| Crystal | Symmetry | Functional | Remark | Γ-point LO phonon wavenumber [cm⁻¹] | observed |
|---|---|---|---|---|---|
| TmPO4 | I41/amd | r2SCAN+rVV10 | the highest of several in any direction | 1200 | - |
| YbTe | Fm-3m | DFT (PBEsol) | the same as its TO mode, since it is a metal in this method | 125 | zone-centre LO phonon = 145 cm⁻¹ (IR) |
| rutile MnF2 | P42/mnm | PBE0 | the highest of several in any direction | 486 | - |
| trigonal RbFeMo2O8 (rubidium iron molybdenum oxide) | P-3m1 | PBE+D3 | D3 may have made this false; the highest of several in any direction | 934 | - |